Relaxed structures from a DFT study of interstitial H near the interface of amorphous Al2O3 on SnO(001)

They can include metastable forms and reference structures, such as a clean host or a free molecule. Learned potentials proposed many of the starting structures, and made any amorphous part.

A periodic cell (Al50HO123Sn48, charge +1), relaxed in r2SCAN+rVV10:
222
Lattice="10.7281 0 0 0 10.7281 0 0 0 28.4067" pbc="T T T"
Sn 1.722 1.993 1.724
Sn 7.055 1.958 1.689
Sn 4.518 4.585 1.686
Sn 9.936 4.725 1.658
Sn 7.132 7.372 1.665
Sn 9.677 10.102 1.671
Sn 1.816 7.402 1.851
Sn 4.277 9.951 1.886
O 8.524 3.374 2.719
O 5.904 5.932 2.82
O 3.22 5.972 2.831
O 8.587 6.061 2.801
O 0.332 8.778 2.813
O 5.627 0.568 2.863
O 0.269 0.719 2.862
O 3.16 3.288 2.911
O 0.553 6.094 2.944
O 5.698 8.606 2.892
O 8.386 8.746 2.906
O 2.932 0.615 2.984
O 8.296 0.71 2.963
O 5.839 3.248 2.977
O 0.468 3.402 2.952
O 3.008 8.632 3.186
Sn 9.738 2.058 3.996
Sn 1.849 4.664 4.042
Sn 7.237 4.657 3.952
Sn 9.796 7.405 3.993
Sn 7.033 10.028 4.038
Sn 4.408 1.949 4.064
Sn 4.503 7.23 4.067
Sn 1.575 10.073 4.091
Sn 1.714 1.917 6.54
Sn 7.078 1.915 6.516
Sn 4.543 4.53 6.525
Sn 9.914 4.643 6.523
Sn 1.786 7.282 6.55
Sn 7.154 7.298 6.54
Sn 4.327 9.886 6.542
Sn 9.688 9.996 6.553
O 5.654 0.513 7.612
O 8.536 3.298 7.6
O 3.215 5.881 7.629
O 2.964 0.513 7.694
O 0.281 0.615 7.693
O 3.16 3.2 7.674
O 5.904 5.886 7.685
O 8.584 5.987 7.662
O 5.71 8.571 7.711
O 0.341 8.655 7.656
O 8.32 0.626 7.76
O 5.849 3.195 7.809
O 0.474 3.29 7.778
O 0.544 5.972 7.769
O 3.035 8.556 7.839
O 8.387 8.668 7.798
Sn 4.405 1.834 8.826
Sn 9.748 1.956 8.821
Sn 1.873 4.588 8.824
Sn 7.239 4.591 8.809
Sn 4.474 7.191 8.831
Sn 9.828 7.305 8.845
Sn 1.648 9.954 8.839
Sn 6.997 9.979 8.846
Sn 1.706 1.742 11.282
Sn 4.579 4.495 11.264
Sn 9.977 4.497 11.317
Sn 1.879 7.229 11.31
Sn 9.592 9.985 11.321
Sn 7.086 7.13 11.376
Sn 4.313 9.765 11.491
Sn 6.983 1.874 11.734
O 3.305 5.83 12.317
O 0.332 8.605 12.337
O 0.187 0.581 12.371
O 8.68 5.952 12.374
O 2.838 0.402 12.531
O 3.521 3.086 12.512
O 0.654 3.184 12.546
O 6.04 5.487 12.511
O 0.629 5.905 12.484
O 8.635 3.282 12.566
O 5.713 8.348 12.628
O 8.407 8.563 12.629
O 5.521 0.349 12.689
O 8.241 0.499 12.659
O 2.997 8.459 12.804
Sn 9.909 7.249 13.399
Sn 2.043 4.464 13.572
Sn 9.897 1.916 13.732
O 6.262 2.707 13.725
Sn 1.538 9.871 13.719
Sn 4.386 7.094 13.825
Sn 7.006 9.782 13.792
Sn 4.156 1.598 13.917
Sn 7.472 4.691 13.86
H 6.688 2.251 14.468
O 10.537 4.595 15.613
Al 10.459 6.562 15.908
O 1.566 6.287 16.058
O 3.143 8.82 16.361
Al 1.415 4.566 16.561
O 0.161 8.232 16.661
O 8.995 6.089 16.916
O 2.643 3.5 16.996
Al 1.944 7.749 16.962
Al 9.572 4.41 17.096
O 8.924 0.07 17.284
O 0.598 1.651 17.271
O 8.668 2.989 17.537
O 5.866 4.058 17.636
Al 9.909 9.318 17.634
Al 3.907 9.815 17.551
O 3.438 0.733 17.849
Al 2.228 2.023 17.788
Al 9.737 1.544 17.864
O 8.348 8.561 17.949
O 5.684 9.423 17.954
O 0.322 4.727 18.052
Al 7.368 10.234 18.169
Al 7.006 2.992 18.366
Al 8.391 6.871 18.383
O 4.381 6.72 18.46
O 1.75 7.122 18.643
O 6.738 1.25 18.675
O 6.782 6.654 18.889
Al 5.776 5.153 19.001
Al 5.559 7.922 18.959
O 3.053 9.345 19.049
O 0.006 9.454 19.207
Al 0.525 5.935 19.377
O 9.614 1.277 19.581
O 2.229 1.961 19.647
O 9.481 6.199 19.586
Al 3.266 6.18 19.682
Al 3.036 0.294 19.804
O 7.12 4.096 19.787
Al 1.609 8.593 19.926
O 7.707 10.138 19.954
O 1.925 5.027 20.17
O 4.604 5.17 20.411
Al 9.557 10.094 20.449
Al 6.452 0.798 20.454
O 4.587 0.599 20.631
O 5.701 8.417 20.687
Al 2.118 3.322 20.79
O 0.566 7.296 20.773
O 3.016 7.387 21.011
Al 10.002 2.054 21.064
O 1.925 10.019 21.072
O 8.955 8.487 21.301
O 6.264 2.317 21.403
Al 9.426 6.699 21.366
Al 7.241 9.022 21.53
O 0.596 3.078 21.583
Al 7.266 3.907 21.566
O 10.077 0.426 21.818
O 3.585 3.187 21.78
O 8.867 3.174 21.821
O 7.875 5.826 21.887
Al 4.477 7.944 21.902
Al 4.643 1.809 21.953
Al 1.497 6.454 22.081
O 6.873 10.7 22.094
Al 4.359 4.859 22.211
O 10.594 5.608 22.347
O 4.997 6.51 22.72
Al 2.113 9.511 22.738
Al 10.123 3.926 22.929
O 2.643 5.306 22.883
O 6.031 4.34 23
O 3.873 9.235 22.954
Al 6.738 6.356 23.142
O 6.913 8.254 23.092
O 1.505 7.875 23.223
Al 10.511 0.597 23.535
O 4.402 1.095 23.544
Al 7.396 0.625 23.612
O 1.375 10.641 23.834
O 10.505 2.317 23.919
O 7.303 2.284 24.12
O 8.96 10.695 24.118
O 9.122 4.421 24.34
Al 4.68 9.992 24.35
O 4.008 3.69 24.632
Al 2.666 4.842 24.618
Al 5.875 3.368 24.67
O 7.151 6.638 24.848
O 6.425 10.412 24.822
Al 1.455 7.466 24.933
Al 6.942 8.451 24.901
Al 3.743 1.849 25.082
O 1.079 4.318 25.182
O 5.143 8.42 25.258
Al 8.396 3.001 25.425
O 2.897 6.454 25.4
O 10.68 6.741 25.465
Al 0.497 2.562 25.568
O 3.607 10.625 25.622
O 2.106 1.854 25.693
Al 10.095 5.045 25.698
Al 1.69 0.023 25.802
O 1.427 8.934 25.808
O 5.301 2.048 25.88
O 6.989 4.037 25.901
Al 9.102 10.613 25.908
O 10.699 0.608 25.968
O 8.479 8.874 26.028
Al 4.326 7.215 26.297
Al 6.324 0.755 26.427
O 8.029 1.197 26.423
O 9.864 3.339 26.448
Al 7.071 5.721 26.353
Al 9.601 7.567 26.677
O 8.778 5.99 26.867
O 5.551 6.234 27.002
O 3.422 8.25 27.429
Al 3.889 10.004 27.372
Al 1.604 8.707 27.593
O 5.523 10.524 27.597
O 2.142 10.424 27.69
O 10.687 8.166 27.899

A periodic cell (Al50HO123Sn48, net moment 1 μB), relaxed in r2SCAN+rVV10:
222
Lattice="10.7281 0 0 0 10.7281 0 0 0 28.4067" pbc="T T T"
Sn 7.137 1.883 1.686
Sn 1.804 1.969 1.722
Sn 4.559 4.52 1.684
Sn 9.974 4.688 1.658
Sn 7.153 7.29 1.664
Sn 9.722 10.076 1.666
Sn 1.83 7.374 1.835
Sn 4.325 9.895 1.874
O 8.595 3.311 2.709
O 5.708 0.482 2.839
O 0.349 0.703 2.83
O 5.922 5.846 2.83
O 3.233 5.935 2.782
O 8.604 5.999 2.808
O 0.356 8.76 2.806
O 5.908 3.163 2.94
O 3.233 3.251 2.938
O 0.539 3.385 2.92
O 0.568 6.077 2.932
O 5.718 8.521 2.867
O 8.408 8.685 2.852
O 3.013 0.576 2.972
O 8.375 0.649 2.987
O 3.033 8.593 3.154
Sn 9.82 2.02 3.996
Sn 1.893 4.639 4.039
Sn 7.277 4.577 3.957
Sn 9.818 7.37 3.987
Sn 7.084 9.953 4.031
Sn 4.489 1.886 4.065
Sn 4.518 7.17 4.057
Sn 1.629 10.043 4.082
Sn 7.186 1.82 6.522
Sn 1.842 1.874 6.534
Sn 4.591 4.454 6.543
Sn 9.96 4.608 6.521
Sn 1.809 7.24 6.543
Sn 7.174 7.177 6.524
Sn 4.379 9.817 6.534
Sn 9.758 9.955 6.527
O 5.758 0.412 7.588
O 0.403 0.585 7.63
O 8.623 3.223 7.592
O 3.231 5.826 7.603
O 0.377 8.626 7.63
O 3.075 0.462 7.695
O 3.26 3.14 7.718
O 0.569 3.265 7.7
O 5.924 5.775 7.709
O 8.596 5.905 7.67
O 5.738 8.46 7.658
O 8.424 8.58 7.687
O 8.436 0.544 7.784
O 5.939 3.093 7.76
O 0.556 5.949 7.76
O 3.062 8.505 7.807
Sn 4.53 1.754 8.841
Sn 9.878 1.911 8.799
Sn 1.912 4.546 8.829
Sn 7.288 4.484 8.827
Sn 4.494 7.128 8.829
Sn 9.846 7.281 8.834
Sn 1.697 9.914 8.839
Sn 7.062 9.857 8.814
Sn 9.747 9.989 11.18
Sn 1.901 1.742 11.263
Sn 4.752 4.263 11.294
Sn 10.016 4.489 11.264
Sn 7.109 7.073 11.306
Sn 1.886 7.157 11.266
Sn 4.379 9.681 11.395
Sn 7.355 1.569 11.558
O 3.307 5.702 12.248
O 0.329 8.583 12.289
O 0.28 0.577 12.37
O 3.403 2.989 12.439
O 0.746 3.233 12.372
O 8.644 5.887 12.391
O 5.769 0.164 12.543
O 3.032 0.346 12.53
O 8.797 3.154 12.488
O 6.003 5.585 12.489
O 0.612 5.904 12.474
O 5.676 8.236 12.487
O 8.376 8.607 12.581
O 6.057 2.91 12.675
O 3.01 8.372 12.677
Sn 9.869 7.252 13.348
Sn 2.075 4.443 13.504
O 8.127 0.768 13.697
Sn 4.538 1.644 13.707
Sn 7.357 4.387 13.677
Sn 4.439 6.933 13.684
Sn 1.641 9.827 13.651
Sn 10.182 2.013 13.769
Sn 6.901 9.536 13.849
H 7.747 1.217 14.47
O 10.491 4.617 15.58
Al 10.415 6.578 15.853
O 1.522 6.301 16.026
O 3.107 8.835 16.374
Al 1.381 4.575 16.496
O 0.121 8.243 16.642
O 8.95 6.106 16.884
Al 1.901 7.757 16.923
O 2.593 3.515 16.998
Al 9.533 4.43 17.059
O 8.885 0.091 17.266
O 0.57 1.63 17.291
O 8.639 3.007 17.528
Al 3.877 9.827 17.546
O 5.818 4.074 17.637
Al 9.88 9.339 17.607
Al 2.193 2.037 17.784
O 3.404 0.744 17.86
Al 9.7 1.561 17.856
O 8.321 8.582 17.939
O 0.287 4.741 18.015
O 5.656 9.441 17.952
Al 7.337 10.248 18.154
Al 6.97 3.012 18.346
Al 8.364 6.888 18.352
O 4.368 6.721 18.457
O 1.73 7.137 18.62
O 6.71 1.268 18.665
O 6.762 6.674 18.886
Al 5.533 7.938 18.947
Al 5.744 5.177 18.989
O 3.05 9.351 19.061
O 10.707 9.473 19.184
Al 0.497 5.946 19.334
O 9.573 1.286 19.575
O 2.202 1.975 19.648
O 9.456 6.218 19.559
Al 3.234 6.19 19.662
Al 3.015 0.309 19.789
O 7.093 4.113 19.773
Al 1.58 8.61 19.9
O 7.677 10.151 19.941
O 1.891 5.042 20.155
Al 6.427 0.814 20.439
O 4.572 5.18 20.404
Al 9.531 10.111 20.427
O 4.563 0.613 20.624
O 0.539 7.311 20.748
O 5.675 8.429 20.678
Al 2.093 3.338 20.78
O 2.989 7.389 21.002
Al 9.977 2.065 21.051
O 1.89 10.031 21.058
Al 9.407 6.715 21.337
O 8.932 8.503 21.282
O 6.239 2.332 21.394
Al 7.242 3.921 21.547
Al 7.218 9.036 21.511
O 0.571 3.09 21.575
O 10.053 0.437 21.804
O 3.559 3.198 21.774
O 8.843 3.186 21.807
Al 4.619 1.822 21.942
O 7.854 5.839 21.869
Al 4.449 7.952 21.886
Al 1.474 6.465 22.053
O 6.851 10.713 22.08
Al 4.335 4.872 22.198
O 10.57 5.622 22.326
O 4.976 6.523 22.709
Al 2.087 9.519 22.719
Al 10.102 3.939 22.91
O 2.617 5.317 22.867
O 3.847 9.245 22.94
O 6.009 4.354 22.986
Al 6.72 6.37 23.124
O 6.898 8.266 23.075
O 1.478 7.883 23.204
Al 10.491 0.604 23.519
O 4.378 1.104 23.532
Al 7.378 0.633 23.597
O 1.354 10.648 23.821
O 10.48 2.323 23.907
O 7.281 2.292 24.1
O 8.942 10.701 24.105
O 9.102 4.429 24.322
Al 4.657 10 24.336
O 3.986 3.698 24.619
Al 2.642 4.849 24.6
Al 5.854 3.377 24.652
O 7.136 6.648 24.83
O 6.404 10.42 24.805
Al 1.432 7.474 24.912
Al 6.923 8.461 24.883
Al 3.723 1.855 25.072
O 1.058 4.322 25.167
O 5.125 8.425 25.234
Al 8.378 3.006 25.405
O 2.874 6.461 25.378
O 10.658 6.746 25.441
Al 0.477 2.566 25.554
O 3.589 10.633 25.613
O 2.086 1.86 25.682
Al 10.074 5.051 25.682
Al 1.674 0.025 25.796
O 1.41 8.938 25.793
O 5.284 2.058 25.864
O 6.972 4.044 25.881
Al 9.085 10.619 25.895
O 10.682 0.613 25.959
O 8.461 8.881 26.012
Al 7.052 5.727 26.333
Al 4.306 7.221 26.271
Al 6.307 0.765 26.409
O 8.012 1.207 26.398
O 9.843 3.345 26.43
Al 9.582 7.57 26.658
O 8.761 5.992 26.843
O 5.527 6.233 26.968
O 3.408 8.252 27.405
Al 3.875 10.006 27.373
Al 1.591 8.7 27.583
O 5.512 10.527 27.571
O 2.125 10.42 27.679
O 10.672 8.162 27.875

A periodic cell (Al50HO123Sn48, charge +1), relaxed in HSE06+D3(BJ):
222
Lattice="10.7281 0 0 0 10.7281 0 0 0 28.4067" pbc="T T T"
Sn 7.022 1.964 1.734
Sn 4.501 4.611 1.724
Sn 9.902 4.706 1.708
Sn 7.149 7.37 1.712
Sn 9.677 10.085 1.731
Sn 1.676 2 1.767
Sn 1.819 7.425 1.873
Sn 4.275 9.976 1.894
O 8.477 3.359 2.774
O 5.596 0.585 2.912
O 0.242 0.714 2.917
O 3.114 3.313 2.923
O 5.907 5.949 2.855
O 3.222 6.005 2.866
O 8.591 6.043 2.861
O 0.56 6.093 2.936
O 5.71 8.63 2.897
O 0.349 8.771 2.87
O 2.908 0.635 2.99
O 8.271 0.691 2.972
O 5.795 3.267 3.011
O 0.421 3.399 3.01
O 8.401 8.727 2.969
O 3.026 8.662 3.193
Sn 9.702 2.044 4.037
Sn 7.207 4.659 3.994
Sn 9.812 7.387 4.031
Sn 4.367 1.969 4.082
Sn 1.826 4.681 4.059
Sn 4.505 7.264 4.082
Sn 7.02 10.027 4.063
Sn 1.589 10.079 4.119
Sn 7.043 1.946 6.537
Sn 4.514 4.576 6.544
Sn 1.674 1.929 6.566
Sn 9.886 4.626 6.55
Sn 1.805 7.293 6.574
Sn 7.168 7.324 6.563
Sn 4.344 9.929 6.57
Sn 9.705 9.984 6.574
O 8.481 3.296 7.639
O 2.95 0.548 7.694
O 0.266 0.602 7.727
O 5.64 0.564 7.668
O 8.312 0.621 7.712
O 3.103 3.238 7.667
O 3.218 5.915 7.68
O 5.899 5.939 7.688
O 0.548 5.954 7.747
O 8.582 5.986 7.671
O 0.377 8.642 7.692
O 5.747 8.62 7.738
O 0.42 3.276 7.823
O 5.794 3.251 7.815
O 3.074 8.589 7.84
O 8.422 8.67 7.826
Sn 4.365 1.885 8.833
Sn 9.708 1.937 8.831
Sn 1.846 4.597 8.836
Sn 7.204 4.623 8.819
Sn 4.491 7.236 8.848
Sn 7.023 10.008 8.85
Sn 9.845 7.293 8.85
Sn 1.669 9.965 8.851
Sn 1.678 1.771 11.322
Sn 4.574 4.544 11.349
Sn 9.907 4.496 11.312
Sn 1.918 7.247 11.289
Sn 9.665 9.928 11.306
Sn 7.139 7.203 11.417
Sn 7.025 1.831 11.461
Sn 4.357 9.926 11.495
O 8.724 5.964 12.311
O 0.18 0.544 12.405
O 8.239 0.459 12.444
O 0.644 5.865 12.397
O 3.305 5.869 12.352
O 0.395 8.552 12.351
O 2.83 0.398 12.458
O 3.368 3.117 12.487
O 0.464 3.178 12.585
O 8.313 3.219 12.598
O 6.031 5.667 12.559
O 5.77 8.581 12.647
O 5.574 0.708 12.692
O 3.067 8.5 12.705
O 8.478 8.556 12.688
Sn 9.948 7.2 13.382
Sn 1.955 4.481 13.549
Sn 9.767 1.884 13.702
Sn 1.598 9.888 13.686
Sn 4.437 7.194 13.787
Sn 7.078 9.915 13.767
Sn 4.186 1.761 14.002
Sn 7.359 4.681 13.95
O 5.729 3.292 14.424
H 5.602 3.483 15.375
O 10.56 4.542 15.625
Al 10.477 6.508 15.888
O 1.58 6.244 16.055
O 3.153 8.775 16.36
Al 1.434 4.525 16.554
O 0.171 8.187 16.645
O 9.025 6.041 16.91
Al 1.946 7.712 16.943
O 2.662 3.451 16.968
Al 9.609 4.369 17.109
O 8.948 0.022 17.275
O 0.608 1.626 17.259
Al 3.921 9.771 17.538
O 8.701 2.954 17.552
O 5.901 4.006 17.564
Al 9.925 9.27 17.623
O 3.44 0.686 17.833
Al 2.237 1.982 17.769
Al 9.755 1.497 17.856
O 8.364 8.519 17.933
O 5.704 9.38 17.926
O 0.358 4.69 18.055
Al 7.39 10.192 18.15
Al 7.029 2.946 18.337
O 4.412 6.661 18.43
Al 8.415 6.832 18.362
O 1.78 7.087 18.625
O 6.759 1.209 18.651
O 6.8 6.602 18.834
Al 5.776 5.114 18.939
Al 5.586 7.875 18.922
O 3.085 9.305 19.038
O 0.028 9.411 19.186
Al 0.55 5.91 19.363
O 9.643 1.216 19.569
O 2.255 1.929 19.623
O 9.507 6.171 19.563
O 7.099 4.056 19.744
Al 3.285 6.15 19.654
Al 3.058 0.259 19.777
Al 1.637 8.559 19.902
O 7.727 10.101 19.93
O 1.945 5.005 20.161
Al 6.468 0.755 20.425
O 4.612 5.118 20.358
Al 9.582 10.059 20.423
O 4.606 0.572 20.596
O 5.731 8.371 20.644
O 0.593 7.268 20.745
Al 2.139 3.291 20.761
Al 10.027 2.001 21.046
O 3.045 7.354 20.979
O 1.95 9.983 21.038
Al 9.448 6.666 21.335
O 8.973 8.449 21.269
O 6.291 2.272 21.369
O 0.612 3.046 21.536
Al 7.28 3.867 21.52
Al 7.263 8.987 21.489
O 3.606 3.149 21.743
O 10.104 0.38 21.797
O 8.886 3.141 21.761
O 7.9 5.785 21.848
Al 4.668 1.778 21.913
Al 4.51 7.907 21.861
Al 1.527 6.41 22.038
O 6.88 10.657 22.057
Al 4.381 4.82 22.159
O 10.619 5.573 22.297
O 5.025 6.465 22.659
Al 2.142 9.461 22.696
O 2.675 5.271 22.845
Al 10.142 3.892 22.863
O 6.047 4.298 22.947
O 3.901 9.194 22.911
O 6.922 8.215 23.042
Al 6.758 6.321 23.086
O 1.541 7.827 23.183
Al 10.53 0.55 23.519
O 4.429 1.058 23.498
Al 7.402 0.589 23.567
O 1.4 10.592 23.781
O 10.522 2.281 23.853
O 7.323 2.247 24.073
O 8.961 10.656 24.06
O 9.151 4.384 24.278
Al 4.702 9.956 24.302
Al 5.894 3.325 24.619
O 4.031 3.647 24.588
Al 2.698 4.805 24.573
O 7.166 6.603 24.788
Al 6.958 8.411 24.848
O 6.441 10.372 24.777
Al 1.493 7.421 24.888
Al 3.765 1.808 25.03
O 1.108 4.282 25.126
O 5.164 8.388 25.217
Al 8.42 2.975 25.356
O 2.931 6.411 25.364
O 10.714 6.699 25.408
Al 0.522 2.534 25.488
O 2.121 1.812 25.626
Al 10.122 5.008 25.632
O 3.629 10.593 25.566
Al 1.711 10.709 25.734
O 5.322 2.012 25.828
O 7.012 4.005 25.837
O 1.468 8.891 25.753
Al 9.105 10.57 25.841
O 10.71 0.553 25.864
O 8.504 8.829 25.965
Al 7.097 5.688 26.29
Al 4.354 7.186 26.261
Al 6.336 0.716 26.38
O 8.042 1.143 26.382
O 9.889 3.298 26.376
Al 9.636 7.528 26.611
O 8.807 5.954 26.794
O 5.589 6.21 26.952
Al 3.901 9.974 27.314
O 3.445 8.219 27.396
Al 1.625 8.681 27.538
O 2.159 10.394 27.625
O 5.523 10.505 27.554
O 10.72 8.124 27.831

A periodic cell (Al50HO123Sn48, charge +1), relaxed in HSE06+D3(BJ):
222
Lattice="10.7281 0 0 0 10.7281 0 0 0 28.4067" pbc="T T T"
Sn 7.059 1.928 1.723
Sn 4.53 4.575 1.71
Sn 9.932 4.702 1.694
Sn 7.144 7.337 1.701
Sn 9.674 10.08 1.712
Sn 1.715 1.992 1.75
Sn 1.815 7.415 1.861
Sn 4.276 9.944 1.889
O 8.525 3.34 2.748
O 3.23 5.985 2.823
O 8.601 6.024 2.846
O 0.333 8.775 2.85
O 5.617 0.54 2.891
O 0.263 0.718 2.879
O 3.164 3.294 2.928
O 5.917 5.904 2.856
O 0.569 6.097 2.945
O 5.694 8.583 2.885
O 8.384 8.709 2.939
O 2.927 0.617 2.988
O 8.29 0.674 2.996
O 5.843 3.22 2.997
O 0.47 3.401 2.988
O 3.009 8.64 3.191
Sn 9.739 2.038 4.02
Sn 7.238 4.624 3.98
Sn 1.858 4.672 4.045
Sn 9.808 7.382 4.015
Sn 4.404 1.937 4.073
Sn 4.5 7.227 4.066
Sn 7.023 9.995 4.053
Sn 1.584 10.072 4.101
Sn 1.718 1.922 6.539
Sn 7.079 1.898 6.521
Sn 4.553 4.529 6.527
Sn 9.92 4.627 6.521
Sn 1.798 7.284 6.541
Sn 7.163 7.276 6.538
Sn 4.33 9.889 6.539
Sn 9.689 9.982 6.549
O 5.649 0.501 7.621
O 8.541 3.274 7.592
O 3.231 5.89 7.617
O 0.345 8.653 7.649
O 2.96 0.521 7.684
O 0.277 0.613 7.672
O 3.166 3.209 7.67
O 5.918 5.873 7.688
O 0.56 5.971 7.744
O 8.6 5.964 7.656
O 5.716 8.558 7.688
O 8.318 0.603 7.754
O 5.856 3.181 7.801
O 0.48 3.288 7.778
O 3.039 8.564 7.829
O 8.392 8.645 7.787
Sn 4.407 1.836 8.817
Sn 9.752 1.939 8.8
Sn 1.88 4.593 8.805
Sn 7.247 4.572 8.798
Sn 4.481 7.195 8.812
Sn 9.84 7.291 8.824
Sn 1.651 9.953 8.815
Sn 7 9.955 8.827
Sn 1.676 1.729 11.226
Sn 4.587 4.52 11.234
Sn 9.994 4.493 11.282
Sn 7.11 7.116 11.347
Sn 1.882 7.237 11.281
Sn 9.595 9.954 11.305
Sn 4.318 9.781 11.43
Sn 7.012 1.842 11.68
O 0.181 0.581 12.319
O 3.319 5.857 12.284
O 8.708 5.93 12.344
O 0.338 8.599 12.343
O 0.645 5.906 12.441
O 2.834 0.429 12.466
O 3.561 3.135 12.494
O 0.682 3.179 12.518
O 8.665 3.261 12.518
O 6.069 5.479 12.469
O 5.515 0.348 12.627
O 8.236 0.455 12.608
O 5.724 8.349 12.561
O 8.421 8.523 12.622
O 3.012 8.488 12.756
Sn 9.927 7.222 13.377
Sn 2.066 4.471 13.537
Sn 9.93 1.927 13.689
O 6.294 2.684 13.668
Sn 7.003 9.765 13.741
Sn 1.563 9.886 13.677
Sn 4.169 1.61 13.85
Sn 7.489 4.667 13.81
Sn 4.391 7.129 13.772
H 6.713 2.225 14.406
O 10.532 4.58 15.629
Al 10.449 6.546 15.902
O 1.552 6.28 16.059
O 3.125 8.811 16.372
Al 1.402 4.564 16.565
O 0.144 8.224 16.654
O 8.991 6.077 16.919
O 2.613 3.471 16.964
Al 1.921 7.744 16.958
Al 9.577 4.404 17.117
O 8.914 0.058 17.291
O 0.579 1.634 17.287
O 8.671 2.988 17.565
O 5.862 4.045 17.649
Al 9.899 9.307 17.638
Al 3.895 9.8 17.557
O 3.414 0.715 17.847
Al 2.208 2.009 17.783
Al 9.724 1.53 17.881
O 8.34 8.553 17.949
O 5.679 9.417 17.951
O 0.326 4.731 18.062
Al 7.363 10.226 18.177
Al 7.001 2.988 18.381
Al 8.389 6.866 18.38
O 4.385 6.713 18.463
O 1.75 7.124 18.639
O 6.74 1.245 18.682
O 6.781 6.646 18.878
Al 5.77 5.15 19
Al 5.562 7.915 18.954
O 3.057 9.339 19.057
O 0 9.445 19.203
Al 0.526 5.944 19.379
O 9.61 1.251 19.593
O 2.234 1.963 19.639
O 9.484 6.206 19.58
Al 3.266 6.185 19.681
Al 3.035 0.293 19.794
O 7.106 4.096 19.794
Al 1.609 8.594 19.919
O 7.702 10.129 19.954
O 1.925 5.036 20.17
O 4.594 5.165 20.399
Al 9.558 10.091 20.446
Al 6.445 0.789 20.452
O 4.582 0.606 20.619
O 5.704 8.409 20.676
Al 2.118 3.324 20.777
O 0.57 7.299 20.763
O 3.018 7.386 21.007
Al 10.004 2.034 21.069
O 1.924 10.017 21.058
O 8.952 8.482 21.293
O 6.266 2.306 21.399
Al 9.426 6.698 21.355
Al 7.242 9.02 21.515
O 0.59 3.081 21.551
Al 7.264 3.896 21.563
O 10.084 0.412 21.817
O 3.582 3.185 21.765
O 8.867 3.165 21.801
Al 4.642 1.812 21.937
O 7.883 5.82 21.882
Al 4.483 7.939 21.889
Al 1.504 6.448 22.06
O 6.862 10.692 22.081
Al 4.358 4.856 22.193
O 10.599 5.606 22.319
O 5.002 6.502 22.696
Al 2.117 9.497 22.716
Al 10.125 3.924 22.89
O 2.649 5.305 22.868
O 3.875 9.229 22.935
O 6.026 4.333 22.979
Al 6.738 6.359 23.115
O 6.904 8.251 23.07
O 1.514 7.864 23.204
Al 10.511 0.586 23.538
O 4.405 1.092 23.522
Al 7.382 0.626 23.591
O 1.378 10.627 23.805
O 10.512 2.315 23.876
O 7.301 2.283 24.1
O 8.943 10.696 24.085
O 9.132 4.415 24.305
Al 4.681 9.991 24.323
Al 5.871 3.361 24.646
O 4.008 3.682 24.611
Al 2.673 4.839 24.597
O 7.147 6.641 24.817
O 6.42 10.408 24.8
Al 1.468 7.456 24.908
Al 6.938 8.448 24.873
Al 3.743 1.842 25.054
O 1.087 4.315 25.156
O 5.144 8.423 25.239
Al 8.398 3.009 25.384
O 2.907 6.446 25.382
O 10.691 6.732 25.431
Al 0.501 2.565 25.516
O 3.607 10.626 25.589
O 2.101 1.845 25.654
Al 10.101 5.04 25.659
Al 1.69 0.015 25.758
O 1.442 8.925 25.774
O 10.69 0.59 25.895
O 5.299 2.048 25.853
O 6.991 4.04 25.865
Al 9.086 10.607 25.866
O 8.484 8.867 25.989
Al 7.075 5.723 26.316
Al 4.333 7.218 26.276
Al 6.315 0.751 26.402
O 8.02 1.18 26.405
O 9.868 3.33 26.403
Al 9.613 7.562 26.633
O 8.786 5.988 26.821
O 5.563 6.241 26.973
Al 3.881 10.003 27.334
O 3.423 8.249 27.409
Al 1.605 8.709 27.557
O 2.139 10.422 27.65
O 5.502 10.539 27.575
O 10.697 8.158 27.854
